First-principles data

At the PET-OMat-S (machine-learned potential) level, TiSc2SrO6 in P-3m1, no. 164 (remark: without LO-TO splitting) shows a highest-frequency Γ mode without LO–TO splitting of 777 1/cm.
At the r²SCAN level, Ga2InAu in P4/mmm, no. 123 shows a wavenumber of the lowest-lying optical phonon at the Brillouin zone centre (negative if imaginary) of -27.00 1/cm.
According to GFN1-xTB (tight binding), hexagonal diamond elemental tin (-1.5% biaxial strain in (0001), no Poisson relaxation) (remark: without LO-TO splitting) has a highest-frequency Γ mode without LO–TO splitting of 231 1/cm. Experiment gives unstrained Sn (β-Sn, I41/amd) a highest zone-centre phonon of 132.5 cm⁻¹ (Γ5 mode, neutron scattering).
At the GGA-PBEsol level, hexagonal La2O3 in P-3m1 (+3% uniaxial strain along [11-20], other dimensions held) shows a total (electronic + ionic) dielectric constant of 32. In the lab, unstrained La2O3 (P-3m1) shows a static permittivity of 30 (approximate value).
According to HSE, Ag4I3Br in I-42m, no. 121 has a calculated lowest direct band-gap energy E_dir of 2.460 eV.
According to SevenNet-0 (machine-learned potential), Ni2TaZr3 in Fmm2, no. 42 has a wavenumber of the lowest-lying optical phonon at the Brillouin zone centre (negative if imaginary) of 68.30 1/cm.
At the GGA-PBEsol level, Cu2GeO2 in C2/c, no. 15 shows a θD^el of 313.6 K.
According to HSEsol, Mg2TeO5 in Cmcm has a calculated VBM–CBM gap of 4.4 eV.
At the PET-OMat-S (machine-learned potential) level, Zn2Ag2Y in I4/mmm, no. 139 ((110)-plane biaxial strain: +1.2%) (remark: without LO-TO splitting) shows a highest-frequency Γ mode without LO–TO splitting of 216 1/cm.
At the Stillinger-Weber (force field) level, Zn4Cd2Se3Te3 in P3m1, no. 156 shows a wavenumber of the lowest-lying optical phonon at the Brillouin zone centre (negative if imaginary) of 29.69 1/cm.
At the r²SCAN level, Nb3Mo3RuCu in Pmm2 shows a V/N of 16 Å³/atom.
At the HSE level, NiTlF6 in R-3, no. 148 shows a highest spin magnetic moment among all atomic sites of 0.880 μB.
According to r²SCAN, Ir3CoSb4TeSe3 in R3, no. 146 has a V/N of 20 Å³/atom.
According to M06, CdMg5O6 in P2/m, no. 10 has a calculated lowest direct band-gap energy E_dir of 5.536 eV.
At the PET-OMAD-S (machine-learned potential) level, Al4NP3 in Amm2 shows a VRH shear modulus G of 48.37 GPa, a VRH-averaged elastic modulus E of 124.1 GPa, a VRH Poisson's ratio of 0.283, an empirically estimated Vickers hardness of 7.304 GPa, a polycrystalline P-wave velocity of 7.917 km/s and a transverse sound velocity vt of the polycrystalline aggregate of 4.358 km/s.
At the HSE level, AlIrRuTa in Pmmm, no. 47 shows a wavenumber of the lowest-lying optical phonon at the Brillouin zone centre (negative if imaginary) of 100.1 1/cm.